Simulation summary

We ran r²SCAN on LaNpAu4Ge4 (Cmmm) (remark: doubtful: the cell and its end members may not have kept one structure) and found that its energy of mixing from NpAu2Ge2 and LaAu2Ge2 in the I4/mmm structure is 263.5 meV/atom.